Computed values

formula, system, method, result
gaseous Te(SiMe3)Cl⁺, "doublet, cation of: chloro(trimethylsilyl)tellurium", ωB97X-D3(BJ), q_Hirshfeld(Te) 0.54 e; Hirshfeld charge on the trimethylsilyl ligand 0.43 e; q_Hirshfeld(Cl) 0.04 e; Hirshfeld spin population on the Te atom 0.82; Hirshfeld spin population on the trimethylsilyl ligand 0.05; Hirshfeld spin population on the Cl atom 0.13
gaseous TeEtCl, name: chloro(ethyl)tellurium, ωB97X-D3(BJ), q_Hirshfeld(Te) 0.17 e; total Hirshfeld charge of the C₂H₅ ligand -0.02 e; q_Hirshfeld(Cl) -0.16 e
gaseous TeO2⁺, "doublet, cation of: tellurium dioxide", ωB97X-D3(BJ), q_Hirshfeld(Te) 1.18 e; lowest net atomic charge on O from Hirshfeld population analysis -0.17 e; most positive oxygen Hirshfeld atomic charge 0.00 e; Hirshfeld spin population on the Te atom 0.05; minimum stockholder (Hirshfeld) spin population at an individual O atom -0.01; highest Hirshfeld spin population among the oxygen atoms 0.96
gaseous TeBr2⁺, "doublet, cation of: tellurium dibromide", ωB97X-D3(BJ), q_Hirshfeld(Te) 0.69 e; q_Hirshfeld per Br atom 0.16 e; Hirshfeld spin population on the Te atom 0.70; spin population (Hirshfeld) of each bromine atom 0.15
gaseous Te(NMe2)⁺, "singlet, cation of: (dimethylamido)tellurium", ωB97X-D3(BJ), q_Hirshfeld(Te) 0.61 e; NMe₂ fragment Hirshfeld charge 0.39 e
gaseous TeO2(OH)2⁺, "doublet, cation of: dihydroxodioxotellurium", ωB97X-D3(BJ), q_Hirshfeld(Te) 1.10 e; lowest Hirshfeld charge q(O) of any O atom bonded only to the central Te -0.25 e; max q_Hirshfeld(terminal O on central Te) -0.01 e; net Hirshfeld charge per coordinated OH group 0.08 e; Hirshfeld spin population on the Te atom 0.04; lowest net Hirshfeld spin on a single-atom oxygen ligand of the tellurium center 0.03
gaseous TeCl(SH), name: chloro(sulfanyl)tellurium, ωB97X-D3(BJ), q_Hirshfeld(Te) 0.19 e; q_Hirshfeld(Cl) -0.17 e; Hirshfeld (stockholder) charge of the sulphanyl (SH) ligand -0.03 e
gaseous TeH(iPr)⁻, "doublet, in loosely held pieces, anion of: hydrido(isopropyl)tellurium", ωB97X-D3(BJ), q_Hirshfeld(Te) -0.79 e; Hirshfeld spin population on the Te atom 0.01
gaseous TeF4, name: tellurium tetrafluoride, ωB97X-D3(BJ), q_Hirshfeld(Te) 0.86 e; lowest net atomic charge on F from Hirshfeld population analysis -0.26 e; most positive fluorine Hirshfeld atomic charge -0.17 e
gaseous TeO2Cl2⁻, "doublet, anion of: dichlorodioxotellurium", ωB97X-D3(BJ), q_Hirshfeld(Te) 0.51 e; lowest net atomic charge on O from Hirshfeld population analysis -0.49 e; most positive oxygen Hirshfeld atomic charge -0.24 e; q_Hirshfeld per Cl atom -0.39 e; Hirshfeld spin population on the Te atom 0.01; minimum stockholder (Hirshfeld) spin population at an individual O atom -0.02
gaseous Te(OMe)⁺, "triplet, cation of: methoxotellurium", ωB97X-D3(BJ), q_Hirshfeld(Te) 0.87 e; methoxy group Hirshfeld charge q(OMe) 0.13 e; Hirshfeld spin population on the Te atom 1.68; Hirshfeld ρ_spin(OCH₃) 0.32